First-principles data

Compound & Space group & Functional & Remark & Formation energy from the elements [eV atom⁻¹] \\
\hline
Ru2CoSn & Fm-3m, cubic & DFT (PBEsol) & - & 0.2 \\
LuMn4B3O10 & Cm, monoclinic & PBE+U & - & -2.7 \\
In4Ga3P7 & R3m & DFT (PBE) & - & -0.3 \\
GeTiN2 & R-3m, rhombohedral & PW91 & doubtful: it includes the strain energy of another functional's geometry & -0.5 \\